{"formula": "PbSi5Ge6", "sg": "P3m1", "case": "-2% uniaxial strain parallel to [0001]", "xc": "AM05", "density of states within about 0.4 eV of the Fermi level [states/eV per atom]": 0.101, "energy relative to the unstrained cell [meV/atom]": 3.446, "uniaxial stress, positive in tension [GPa]": -2.336}